DFT results

Compound & Space group & Functional & Result \\
\hline
HfNb2Mo & P4/mmm & r2SCAN & Hf 5d contribution to N(E$_{F}$) in states per eV per Hf atom 1.10; Nb 4d contribution to N(E$_{F}$) in states per eV per Nb atom 1.08; Mo 4d contribution to N(E$_{F}$) in states per eV per Mo atom 0.76 \\
VPd5 & Amm2 & r2SCAN & total magnetic moment per atom 0.0 μB per atom \\
CoRh6Pt2 & C2/m & r2SCAN & average net Bader charge per Co atom 0.61 e; average net Bader charge per Rh atom 0.03 e; average net Bader charge per Pt atom -0.38 e \\
Co(H$_{2}$PO$_{2}$)Cl·H$_{2}$O & Pbca & r2SCAN+U+rVV10 & energy above hull (E$_{hull}$) 15 meV atom⁻¹; density ρ 2.64 g/cm3 \\
GaAl$_{5}$ & P$\bar{3}$m1 & r2SCAN & enthalpy of formation 0.0 eV per atom \\
BaPdSn2Ge & I4mm & r2SCAN & volume-normalised absorption cross-section of a small spherical particle in water over 400–700 nm 14 μm²/μm³; volume-normalised absorption cross-section of a small spherical particle in water over 700–1350 nm 6.1 μm²/μm³ \\
SrCaAuSi3 & Fmmm & r2SCAN & Sr 4d contribution to N(E$_{F}$) in states per eV per Sr atom 0.20; Ca 3d contribution to N(E$_{F}$) in states per eV per Ca atom 0.11; Au 5d contribution to N(E$_{F}$) in states per eV per Au atom 0.020; Si 3p contribution to N(E$_{F}$) in states per eV per Si atom 0.10 \\
Ba2ScIrO6 & Fm-3m & r2SCAN & volume 14 Å^3/atom \\
MgNiZn & I4mm & r2SCAN & volume-normalised absorption cross-section of a small spherical particle in water over 400–700 nm 15 μm²/μm³; volume-normalised absorption cross-section of a small spherical particle in water over 700–1350 nm 6.7 μm²/μm³ \\
Na3Li3CoF8 & C2/m & r2SCAN+U & average Bader volume per Na atom 7.6 Å^3; average Bader volume per Li atom 3.1 Å^3; average Bader volume per Co atom 8.8 Å^3; average Bader volume per F atom 15.2 Å^3 \\
Cd$_{3}$O$_{2}$Cl$_{2}$ & P2$_{1}$/c & r2SCAN & energy above hull (E$_{hull}$) 0.0 meV atom⁻¹; E$_{coh}$ per atom 2.95 eV per atom; density ρ 5.64 g/cm3 \\
Sc$_{2}$Cu$_{3}$Si & P6$_{3}$/mmc & r2SCAN & worst-axis ρ$_{0λ}$ 20.8 ×10⁻¹⁶ Ω m² \\
Na3PaSn2Se6 & C2/m & r2SCAN+rVV10 & hole effective mass along the a axis 0.47 m0; effective mass of holes in the b direction 0.54 m0; effective hole mass along the ab-plane normal 6.5 m0 \\
Fe$_{5}$Sn$_{7}$ & I4mm & r2SCAN & average Bader volume per Fe atom 13.4 Å^3; average Bader volume per Sn atom 23.9 Å^3 \\
Zr$_{3}$As & P4$_{2}$/n & r2SCAN & G 62.8 GPa; E-modulus 161 GPa; Poisson's coefficient ν 0.28; density ρ 6.97 g/cm3; inverse volume compressibility 124 GPa; A$_{U}$ 0.01 \\
In(NH$_{3}$)F$_{3}$ & Aem2 & r2SCAN+rVV10 shifted to the HSE06 gap & long-wavelength refractive index 1.49; electronic dielectric constant 2.22; index of refraction at 589 nm 1.50; long-wavelength birefringence 0.016; optical birefringence at 589 nm 0.018; reciprocal dispersive power 72 \\
AlGe & Cmc2$_{1}$ & r2SCAN & absorptive part of the interband relative permittivity at 3 eV 24; absorptive part of the interband relative permittivity at 5 eV 9.6 \\
Sr$_{2}$Mg$_{16}$Ag & R3m & r2SCAN & volume 25 Å^3/atom \\
Fe$_{4}$P$_{6}$ON$_{12}$ & I$\bar{4}$3m & r2SCAN & computed VBM–CBM gap 1.0 eV \\
stannite Cu2HgSiTe4 & I-42m & r2SCAN+rVV10 & C11 77.7 GPa; C12 46.2 GPa; C13 47.8 GPa; C33 74.4 GPa; C44 33.0 GPa; C66 33.2 GPa \\
Ta2MoCo9 & P4/mmm & r2SCAN & spontaneous magnetization 0.37 T; spin polarisation at the Fermi level -87 % \\
MgNi$_{2}$AsO$_{6}$ & P1 & r2SCAN+U & C45 -6.5 GPa; C46 -12.6 GPa; C56 -11.5 GPa \\
MgTiIr$_{2}$ & Fm$\bar{3}$m & r2SCAN & n-type DOS effective mass 1.0 m0; N$_{c}$ at 300 K 2.7e+19 cm^-3; gap to the next-higher conduction band 0.00 eV; effective mass (holes) 0.19 m0; m$_{dh}$* 0.84 m0; effective density of states for holes at T = 300 K 1.9e+19 cm^-3 \\
SrZnOsO$_{5}$ & P$\bar{1}$ & r2SCAN & Sr 4d contribution to N(E$_{F}$) in states per eV per Sr atom 0.039; Zn 3d contribution to N(E$_{F}$) in states per eV per Zn atom 0.032; Os 5d contribution to N(E$_{F}$) in states per eV per Os atom 0.95; O 2p contribution to N(E$_{F}$) in states per eV per O atom 0.20 \\
HfIn$_{2}$ & Cmcm & r2SCAN & worst-axis ρ$_{0λ}$ 22.0 ×10⁻¹⁶ Ω m² \\
ZnSnSi$_{2}$O$_{6}$ & C2/c & r2SCAN & C46 1.7 GPa \\
CsAgBrCl & P4/nmm & HSE06 & computed VBM–CBM gap 3.2 eV \\
FeRhIrAl & F$\bar{4}$3m & r2SCAN & absorptive part of the interband relative permittivity at 3 eV 24; absorptive part of the interband relative permittivity at 5 eV 7.1 \\
BaCa$_{2}$Ag$_{2}$ & Cmc2$_{1}$ & r2SCAN & R at λ = 450 nm 52 %; R at λ = 550 nm 59 %; R at λ = 633 nm 74 %; R at λ = 650 nm 75 % \\
Na$_{3}$LiU$_{2}$Te$_{6}$ & C2/m & r2SCAN+rVV10 & mean energy of the filled tellurium 5p states measured from the valence band edge -2.01 eV \\
Y4Rh3Cu & P4/mmm & r2SCAN & volume-normalised absorption cross-section of a small spherical particle in water over 400–700 nm 23 μm²/μm³; volume-normalised absorption cross-section of a small spherical particle in water over 700–1350 nm 6.7 μm²/μm³ \\
Li$_{2}$SnF$_{6}$ (lithium hexafluorostannate) & P4$_{2}$/mnm & r2SCAN & average net Bader charge per Li atom 0.92 e; average net Bader charge per Sn atom 2.84 e; average net Bader charge per F atom -0.78 e \\